K2Y2US6 in C2/m; r2SCAN+rVV10; largest sphere-integrated spin magnetic moment: 1.90 Bohr magnetons
tetragonal francium magnesium phosphide FrMgP in P4/nmm, tetragonal; r2SCAN+rVV10; V/N: 30.0 Å^3/atom
orthorhombic strontium zinc oxysulfide in Pnma, orthorhombic; HSE06 hybrid DFT; computed minimum direct band gap: 3.80 eV; bandgap calculated with spin–orbit coupling (SOC): 3.79 eV
Cs2PuS3 in P21/m; r2SCAN+rVV10; computed minimum direct band gap: 0.73 eV; bandgap calculated with spin–orbit coupling (SOC): 0.52 eV
BaSmCl5 in C2/c; r2SCAN+rVV10 shifted to the HSE06 gap; refractive index extrapolated to infinite wavelength: 1.86; clamped-ion dielectric permittivity ε(∞): 3.46; real refractive index (589 nm): 1.89; long-wavelength birefringence: 0.037; birefringence value (Δn) at λ = 589 nm: 0.039; Abbe value: 41
orthorhombic thallium cobalt chloride Tl3CoCl6 in Cmc21, orthorhombic; r2SCAN meta-GGA; ⟨μ_spin(Co)⟩ including induced moments: 3.93 Bohr magnetons
orthorhombic ZrTeS4 in Pmn21, orthorhombic; r2SCAN+rVV10; electric field gradient V_zz at Zr: 1.75 ×10²¹ V/m²; η_Q(Zr): 0.60; absolute value of eQV_zz/h at the zirconium nucleus: 7.44 MHz; max. NQR freq. (Zr): 2.10 MHz; electric field gradient V_zz at Te: 5.31 ×10²¹ V/m²; η_Q(Te): 0.59
MgZnTe2 in Pmn21; r2SCAN+rVV10; effective mass of electrons: 0.17 m_e